Calculated properties

According to DFT-HSE06, orthorhombic ordered Al0.625Ga0.375N (space group C222) (-1.5% strain applied along the [100] axis) has an electron effective mass of 0.33 m_0. At the DFT-PBEsol level, trigonal MgZn7S4Se4 (space group P3m1) shows an electron effective mass of 0.14 m_0. At the LDA+U level, spinel-type lithium molybdate shows an electron effective mass of 2.16 m_0. At the AM05 level, monoclinic LaAlSiO5 (space group C2/c) shows an electron effective mass of 0.56 m_0. According to WC, monoclinic Y2Sc2InN5 (space group C2/m) (remark: doubtful) has an electron effective mass of 0.32 m_0. At the TASK level, tetragonal In2CS (space group I-42d) shows an electron effective mass of 0.13 m_0. At the DFT-r2SCAN level, ZnPb4SSe4 (space group I4/m) shows an electron effective mass of 0.24 m_0. At the DFT-r2SCAN level, tetragonal Tl3SeO4F (space group I4/mcm) (remark: doubtful: two programs disagree under PBEsol) shows an electron effective mass of 0.52 m_0. According to DFT-r2SCAN, hexachlorobenzene (C6Cl6) has an electron effective mass of 0.85 m_0. According to DFT-PBEsol, In3ScO6 (space group R-3) (+1.8% shear strain between [11-20] and [0001]) has an electron effective mass of 0.25 m_0. According to GLLB-SC, HgSnSeTe (space group P63mc) has an electron effective mass of 0.21 m_0. At the DFT (LDA) level, monoclinic Pb5Se2I6 (space group C2/m) (constrained to the Pb5S2I6 lattice) shows an electron effective mass of 0.42 m_0. According to DFT-HSE06, monoclinic K2CAs2 (space group C2/m) has an electron effective mass of 1.10 m_0. According to rev-vdW-DF2, WCl6 (space group R-3) (+2.25% shear strain between [1-100] and [11-20]) (remark: doubtful) has an electron effective mass of 1.01 m_0. At the DFT-PBEsol level, NaScTe2 (space group P63/mmc) shows an electron effective mass of 0.56 m_0. According to DFT-PBEsol, K2NaGeOF5 (space group I4mm) has an electron effective mass of 0.57 m_0. At the optB88-vdW level, 1T-HfSe2 (space group P-3m1) (-1.5% uniaxial strain along [0001]) shows an electron effective mass of 0.46 m_0. According to TM, tetragonal Pb5Ge3O8 (space group I4mm) has an electron effective mass of 0.36 m_0. According to DFT-PBEsol, cubic RbBaHgBi (space group F-43m) has an electron effective mass of 0.16 m_0. According to r2SCAN+D3(BJ), triclinic C4H20Cl6Ir2O6 (space group P-1) (-3% strain applied along the [100] axis) (remark: doubtful) has an electron effective mass of 3.12 m_0. At the HSE06+D3(BJ) level, monoclinic AsSeF (space group P2_1) shows an electron effective mass of 0.51 m_0. According to DFT-PBEsol, a 2D slab of bismuth oxide iodide (biaxially strained in plane by +2.25%) has an electron effective mass of 0.17 m_0. According to DFT-r2SCAN, tetragonal ScPb2TaO6 (space group P4/mmm) (pressure: 16 GPa) (remark: doubtful) has an electron effective mass of 0.45 m_0. At the DFT-r2SCAN level, trigonal KMgIrCl6 (space group P312) (remark: doubtful) shows an electron effective mass of 3.88 m_0.